compound	space group	case	functional	remark	result
La3 Ru1 Sn1	Pm-3m	at p = 1 GPa	vdW-DF-cx	-	volume 30.9 A^3/atom
Ag1 F6 Rb1	R-3	-	GW (G0W0 from r2SCAN)	-	calculated minimum direct band gap 5.413 eV
C4H6N2Te2Ge	Pmmn	at p = 1 GPa	r2SCAN+D3(BJ)	-	distance from germanium to the furthest atom in its first coordination sphere 1.919 angstrom; volume strain εV -10.18 %
Li1 Mn1 Ru2	Fm-3m	-	MS-B86bl	not the ground state; doubtful	formation energy 0.20 eV per atom